Compound & Symmetry & System & Functional & Remark & Result \\
\hline
Cl6 Li1 Rb1 Sn1 & #149 & +0.8% biaxial strain parallel to (0001) & DD-r2SCANH & - & computed band gap 6.72 eV \\
PdO2 & R-3m & on the lattice of NiO2 & HSE06+D3 & - & lowest optical phonon frequency at Γ (imaginary shown as negative) 589.4 cm⁻¹ \\
Nb3AsP2 & P-6m2 & - & r2SCAN & - & volume per atom 16.5 A^3/atom \\
BaNiSn3 & I4mm & +1% biaxial strain in the (001) plane & PBEsol & - & volume per atom 25.1 A^3/atom \\
Se5 Zr1 & #63 & - & revTPSS & doubtful: it includes the strain energy of another functional's geometry & ΔE$_{f}$ -0.76 eV/atom \\
Ca1 K2 S4 Sn2 & #12 & ε$_{biax}$ = +3.6% in the (100) plane, all other strains zero & HSE06 & - & computed band gap 1.59 eV \\
Cu2 Mo1 Ni1 & #123 & - & SOGGA & - & volume per atom 12.3 A^3/atom \\
Cd1 I6 Pb2 & #162 & -1.5% biaxial strain parallel to (0001) & r2SCAN-L & - & computed min. direct gap 2.864 eV \\
Pb2Si3 & C2/m & on the lattice of Sn2Si3 & PBEsol & - & near-Fermi-level density of states (DOS, window half-width ≈ 0.2 eV) 0.111 states/eV per atom \\
C3 N6 Y2 & #12 & - & r2SCAN & - & average electron effective mass 0.80 m_e \\
ZrNiSi & Imma & - & PBEsol & - & bulk resistivity at room temperature 45.2 μΩ cm \\
tantala & #59 & ε$_{biax}$ = +4.5% in the (001) plane, all other strains zero & PBEsol & - & highest Γ-point phonon frequency of the simulation cell 813.3 cm⁻¹; strain energy 88.02 meV atom⁻¹; average of the two in-plane principal stresses (tension taken as positive) 20.39 GPa \\